{"formula": "N on O's site in amorphous InGaZnO4 of low density (4.75 g/cm³)", "case": "mean over sites", "xc": "HSE06 (relaxed in HSE06)", "remark": "a learned potential made the glass; not checked against measurements, and a related check on crystals missed; the sites that gave a value needn't be typical", "ΔE for filling V_O with ½N2 (q = +2 → -1, EF = E_CBM, negative if favorable) [eV]": -0.51}